DFT results

## InGaZnO4 [P2/m], W on Ga's site, Ga and Zn ordered in rows, charge +2, spin 1/2, about Cs symmetry, nucleus: W with 5 O at 1.84 to 2.11 Å, part of the defect and with the most spin
PBEsol on HSE06 geometries results
remark: transition-metal guests' couplings missed their lab check; sensitive to the k-mesh; the orbital term is left out, and may be large; the isotropic part lacks core polarization
anisotropic ¹⁸³W hyperfine coupling constant b (A∥ = a + 2b): -25.7 MHz

## monoclinic HfO2 [P21/c], Ba on Hf's site next to W on Hf's site, charge -1, spin 1/2, about C1 symmetry, nucleus: W with 6 O at 1.76 to 2.11 Å, part of the defect and with the most spin
DD-PBE0 on HSE06 geometries results
remark: transition-metal guests' couplings missed their lab check; the orbital term is left out, and may be large; the isotropic part lacks core polarization
anisotropic ¹⁸³W hyperfine coupling constant b (A∥ = a + 2b): -37.8 MHz

## wurtzite gallium mononitride, interstitial W atom, charge +1, spin 1/2, about Cs symmetry, nucleus: W with 3 N at 1.81 to 2.16 Å and 4 Ga at 2.34 to 2.71 Å, part of the defect and with the most spin
DD-PBE0 on HSE06 geometries results
remark: transition-metal guests' couplings missed their lab check; the orbital term is left out, and may be large; the isotropic part lacks core polarization
anisotropic ¹⁸³W hyperfine coupling constant b (A∥ = a + 2b): 10.8 MHz

## HfZrO4 [Pc], La on Hf's site next to W on Hf's site, polar orthorhombic phase, Hf and Zr in alternate (001) planes, charge -1, spin 1, about C1 symmetry, nucleus: W with 7 O at 2.02 to 2.19 Å, part of the defect and with the most spin
HSE06 results
remark: transition-metal guests' couplings missed their lab check; the orbital term is left out, and may be large; the isotropic part lacks core polarization; in a test radical the isotropic part was over 25% off the all-electron value
anisotropic ¹⁸³W hyperfine coupling constant b (A∥ = a + 2b): 8.13 MHz